amorphous InGaZnO4, O atom (bonded to 2 In, 1 Ga and 1 Zn; 3.58 Å from the defect) at an O vacancy (charge 0; the missing O was bonded to 1 In, 1 Ga and 1 Zn; nearest metals In at 1.8 Å, Zn at 1.9 Å, Ga at 2.3 Å, In at 2.9 Å and In at 3.5 Å) by r2SCAN (remark: not checked against measurements; a learned potential made the glass; with the core hole its sign may differ) -> ΔEB(O 1s, initial state) with respect to the pristine-film O average 0.12 eV, initial-state contribution to the O 1s binding energy shift, referenced to the same atom with no defect present -0.07 eV